Computed values

HSE predicts that a Zn-on-Cu substitution in Ba2Pd6CuP (space group R-3m) (1 of 4 replaced) has a density of electronic states g(E) within roughly 0.4 eV on either side of the Fermi level of 0.330 states/eV per atom.
DFT-LDA gives the (110) La2InGe surface (space group Amm2) (slab thickness = 9.4 Å) a density of electronic states g(E) within roughly 0.2 eV on either side of the Fermi level of 0.982 states/eV per atom.
r²SCAN gives a Si-on-Ga substitution (site 2 of 3) in Sr2Pt3AuGa4 (space group C222) (1 of 12 replaced) a lattice parameter a of 6.324 Å, a b lattice parameter of 6.335 Å, a unit-cell edge length c of 10.03 Å, an average bond length at the dopant site (4 nearest neighbors) of 2.457 Å and a volume change per atom of -0.594 %.
MACE-MPA-0 (machine-learned potential) predicts that W2RuNi (space group I4/mmm) has a Voigt–Reuss–Hill shear modulus of 121.9 GPa, a modulus of elasticity (Hill average) of 324.3 GPa, an elastic modulus C11 of 428.8 GPa, an elastic modulus C12 of 288.2 GPa, an elastic modulus C13 of 236.4 GPa and an elastic modulus C33 of 474.9 GPa.
r²SCAN gives the (001) surface of Co5Pt6Ni (space group Immm) (5.6 Å film) an E_vac − EF of 5.1 eV.
r²SCAN gives the (100) Rb2SiH5F surface (space group I4mm) (slab thickness = 8.6 Å) a computed bandgap of 3.2 eV.
HSE gives CaMnF5 (space group C2/c) (remark: not the ground state) a computed E_gap (HOMO-LUMO) of 3.101 eV and a maximum local spin moment of 3.445 μB.
r2SCAN+D3(BJ) predicts that a neutral W monovacancy in Nb2WS5Se (space group Cm) (36-site supercell) has a density of electronic states g(E) within roughly 0.4 eV on either side of the Fermi level of 0.533 states/eV per atom.
DFT-LDA gives Rh3Ga (space group Pmmn) a density of electronic states g(E) within roughly 0.2 eV on either side of the Fermi level of 0.935 states/eV per atom.
r²SCAN predicts that CuMnGaS3 (space group P1) has a magnetic moment per atom of 0.8 μB per atom.
HSE predicts that the (100) surface of ScAgGa (space group Immm) (4.5 Å film) has a density of electronic states g(E) within roughly 0.2 eV on either side of the Fermi level of 0.605 states/eV per atom.
HSE predicts that a neutral Ru vacancy in NbRuRhPt (space group Pmmm) (32-atom cell) has a density of electronic states g(E) within roughly 0.4 eV on either side of the Fermi level of 0.386 states/eV per atom.
GGA-PBEsol predicts that Zr substituting for Lu (site 2 of 2) in Lu2ZnO4 (space group C2/m) (1 in 8) has an energy of substitution of 0.9 eV.
HISS gives a Li-on-Si substitution in thortveitite-type indium disilicate (1 of 6 replaced) a computed E_gap (HOMO-LUMO) of 1.209 eV, a total magnetization of the cell of 3 μB and a maximum local spin moment of 0.793 μB.
MACE-MPA-0 (machine-learned potential) predicts that Y3MnAl3Ge2 (space group P-62m) has a volume of 20 Å^3/atom.
GGA-PBEsol predicts that Hg2SiTe4 (space group I-42m) has a directionally averaged hole effective mass (harmonic mean) of 0.155 mₑ, a Voigt–Reuss–Hill shear modulus of 12.69 GPa, a modulus of elasticity (Hill average) of 32.72 GPa, an elastic modulus C11 of 41.05 GPa and an elastic modulus C12 of 14.13 GPa.
WC gives AlB2-type zirconium diboride (remark: doubtful: it includes the strain energy of another functional's geometry) a ΔHf of -1.1 eV/atom. In experiments on it, the formation enthalpy is -76.7 kcal/mol (298 K).
HISS gives the (110) BaSr2CrF8 surface (space group P-1) (slab thickness = 10.6 Å) a maximum local spin moment of 3.310 μB.
SevenNet-0 (machine-learned potential) gives the (10-10) surface of MgZnSSe (space group P63mc) (10.4 Å film) an E_surf of 0.5 J/m^2.
r²SCAN gives the (010) surface of AgCdAlTe3 (space group Cm) (4.4 Å film) a conduction band minimum below the vacuum level of 3.1 eV.
GGA-PBEsol predicts that a Ru-on-S substitution (site 2 of 3) in hafnium trisulfide (HfS3) (space group P21/m) (x_Ru = 4.17%) has a total magnetization of the cell of 2 μB and a maximum local spin moment of 1.266 μB.
HSE predicts that the (010) surface of Pb2SnS3 (space group Imm2) (8.8 Å film) has a computed bandgap of 0.8 eV.
SOGGA gives a La-on-U substitution in UIr2 (space group Fd-3m) (1 of 8 replaced) (remark: doubtful) a total magnetization of the cell of 7.607 μB.
revM06 gives GeSb4S7 (space group P21/m) a computed largest energy gap near the Fermi level of 2.998 eV and a computed E_gap (HOMO-LUMO) of 2.998 eV.